DFT results

* dangling bond on an N atom bonded to three Ga, near Si₃N₄/polar-GaN interfaces, 1.0 Å into the GaN from interface 2, the N face, (000-1), of GaN against Si3N4: HSE06 (remark: one site in one model; a metastable level; the defect moves or rebonds away from this site; a nearby site is lower; a lower state of another sort isn't counted; this method failed its lab check on Si and SiC; includes rebonding) vertical level above valence band of GaN (charge 0 to -1) 1.96 eV, vertical level above valence band of GaN (charge -1 to 0) 0.57 eV, mass-weighted displacement ΔQ between the charge states (0/-1) 5.1 amu^½ Å
* V_N near the interfaces of SiO₂ on polar-terminated GaN, 5.9 Å into the GaN from interface 2, the N face, (000-1), of GaN against SiO2, at a site bonded to 4 Ga: HSE06 (remark: one site in one model; this method missed its lab check) vertical level above valence band of GaN (charge +1 to 0) 3.65 eV, relaxation energy after the vertical transition (charge +1 to 0) 0.62 eV, vertical level above valence band of GaN (charge 0 to +1) 2.20 eV, relaxation energy after the vertical transition (charge 0 to +1) 0.83 eV, mass-weighted displacement ΔQ between the charge states (+1/0) 3.5 amu^½ Å
* V_N near the Al₂O₃/GaN(0001) interface, 6.2 Å into the GaN from interface 2, the N face, (000-1), of GaN against Al2O3, at a site bonded to 4 Ga: HSE06 (remark: one site in one model; this method missed its lab check) vertical level above valence band of GaN (charge 0 to -1) 3.82 eV, relaxation energy after the vertical transition (charge 0 to -1) 0.71 eV, vertical level above valence band of GaN (charge -1 to 0) 2.33 eV, relaxation energy after the vertical transition (charge -1 to 0) 0.77 eV, mass-weighted displacement ΔQ between the charge states (0/-1) 3.0 amu^½ Å